Computed values

1. RbTiF5 in P4/m: r2SCAN meta-GGA electronic part of the relative permittivity (ε$_{el}$) 2.15, frequency of the lowest Γ-point optical mode 38 cm⁻¹, maximum phonon frequency ω$_{max}$ at Γ (with NAC) 735 cm⁻¹, ω$_{min}$ of the polar optical modes 82 cm⁻¹, birefringence in the static limit 1.57